First-principles data

We ran RPBE on a single Co adatom on one layer of pseudomorphic Au on Ru(0001) (remark: not checked against measurements; the added element's arrangement is assumed) and found that its hopping diffusion barrier in the easiest direction is 0.111 eV and its barrier for exchange with a surface atom is 0.463 eV.
We ran r2SCAN+rVV10 on a single Co adatom on one layer of pseudomorphic Ni on Cu(100) (remark: not checked against measurements; the added element's arrangement is assumed) and found that its hopping diffusion barrier in the easiest direction is 0.851 eV and its barrier for exchange with a surface atom is 0.789 eV.
We ran RPBE on a single Mo adatom on one layer of pseudomorphic Pt on W(110) (remark: not checked against measurements; functionals disagree on its spin; the added element's arrangement is assumed) and found that its hopping diffusion barrier in the easiest direction is 0.621 eV and its barrier for exchange with a surface atom is 0.788 eV.